We ran DFT-PBEsol on NbPd₃Zn₂ (space group P4/mmm) and found that its ΔHf is -0.50 eV/atom. We ran RPA@PBEsol on WCo2Al (space group Fm-3m) (remark: doubtful: it includes the strain energy of another functional's geometry) and found that its ΔHf is -0.10 eV/atom.